compound; space group; case; theory; remark; result
CaGe2 (calcium digermanide); P-3m1; (11-20) surface, thickness t = 14.2 Å; PBE; doubtful: the k-mesh, or the interpolation on it, may be too coarse; workfunction 4.04 eV
PtNiGeSi(100) slab; Pmn2_1; thickness t = 3.5 Å; PBE; -; workfunction 4.76 eV
PbGeCSi; R3m; -; PBEsol; -; E_form 0.59 eV per atom
tetragonal hafnium dioxide(100) slab; -; thickness t = 9.0 Å; PW91; doubtful: it includes the strain energy of another functional's geometry; surface formation energy 1.58 J m-2